Relaxed structures from a DFT study of rock-salt MgO; (001) film at 0% biaxial strain

They can include metastable forms, forms that only their symmetry keeps from distorting, and reference structures, such as a clean host or a free molecule. Many lattices were held, and may come from another functional. Learned potentials proposed many of the starting structures, and made any amorphous part.

A crystal, started in the rock salt structure (MgO), relaxed in r2SCAN+rVV10 while clamped as a (001) film:
{"group": "Fm-3m", "cell": {"a": 4.187}, "sites": [["Mg", "4b", 0, 0, 0.5], ["O", "4a", 0, 0, 0]]}
